DFT results

Calculations on In3GaTeSe3 in #6 (Pm-type order, 33% pairs of dissimilar atoms) with HSE06+D3(BJ) (remark: doubtful: it includes the strain energy of another functional's geometry) yield a ΔE relative to the Pm ordered structure (39% unlike pairs) of -2.753 meV per atom.